Computed values

r2SCAN+rVV10 run on orthorhombic Cs2Te (space group Pnma) finished: volume = 48.6 Å³ per atom
DFT-r2SCAN run on Ge (space group Ia-3) finished: density = 5.70 g/cm³, energy above competing phases = 167 meV/atom, cohesive energy = 3.71 eV/atom, states at Fermi level = 0.10 per eV per atom [experiment: density = 5846 kg/m³ (δ, cubic, metastable, decompressed from high pressure); Ge (diamond, Fd-3m): cohesive energy = 3.9 eV per atom]